DFT (PBEsol) predicts that monoclinic NaAsF$_{4}$ (C2) has a minimum principal piezoelectric strain coefficient for a field along the polar axis of -17.0 pC/N, a k²_max (thickness-shear mode) of 11.9 %, a maximum effective transverse piezoelectric coefficient e$_{31}$,f of 0.29 C/m2 and a maximum piezoelectric energy-harvesting FOM (e$_{31}$,f)²/(ε_0ε_r) of 2.1 GPa.
r2SCAN meta-GGA predicts that orthorhombic Na$_{2}$GeS$_{3}$ (Cmc2$_{1}$) has a minimum principal piezoelectric strain coefficient for a field along the polar axis of -4.7 pC/N, a k²_max (thickness-shear mode) of 3.6 %, a maximum effective transverse piezoelectric coefficient e$_{31}$,f of 0.25 C/m2 and a maximum piezoelectric energy-harvesting FOM (e$_{31}$,f)²/(ε_0ε_r) of 0.8 GPa.
r2SCAN meta-GGA gives rhombohedral Li$_{5}$Ta$_{5}$W$_{3}$O$_{24}$ (R3) a minimum principal piezoelectric strain coefficient for a field along the polar axis of -0.7 pC/N, a k²_max (thickness-shear mode) of 41.3 %, a maximum effective transverse piezoelectric coefficient e$_{31}$,f of 3.80 C/m2 and a maximum piezoelectric energy-harvesting FOM (e$_{31}$,f)²/(ε_0ε_r) of 37.1 GPa.
r2SCAN meta-GGA gives hexagonal BaGa$_{12}$O$_{19}$ (P6$_{3}$mc) a minimum principal piezoelectric strain coefficient for a field along the polar axis of -0.7 pC/N, a k²_max (thickness-shear mode) of 1.2 %, a maximum effective transverse piezoelectric coefficient e$_{31}$,f of 0.35 C/m2 and a maximum piezoelectric energy-harvesting FOM (e$_{31}$,f)²/(ε_0ε_r) of 1.0 GPa.